According to hybrid DFT (HSE06), a neutral O vacancy (VO) (site 8 of 8) in LuAlNb2O8 [P1] (36-atom host supercell) has a calculated largest gap near EF of 2.991 eV and a calculated highest occupied to lowest unoccupied eigenvalue gap of 1.857 eV.
At the HSEsol level, LaTiNbO6 [C2] shows a calculated largest gap near EF of 4.964 eV and a calculated highest occupied to lowest unoccupied eigenvalue gap of 4.964 eV.